Calculated properties

Calculations on a surface Zn atom (bonded to 3 O, and to Cl of the adsorbate; 1.1 Å below the adsorbate-free surface's top heavy atom; one of 3 alike) beside reacted SiMe3Cl (split into C3H9FSi (with F from the slab, with no bond to the surface) and Cl (on Zn)) on fluorinated wurtzite ZnO(0001), with 5.6 bridging F per nm² (surface coverage 0.92 nm⁻²) with r²SCAN ΔSCF on r²SCAN+rVV10 geometries (remark: its lab check passed, but had no case like this; the slab has an unscreened polarization field; the slab's own field lowers the top's lines by roughly 0.2 eV against the substrate's; other products may be lower) yield a Zn 2p3/2 binding energy shift relative to the substrate peak of 0.57 eV and an initial-state part of BE(Zn 2p3/2) − BE(substrate Zn 2p3/2) of 0.23 eV.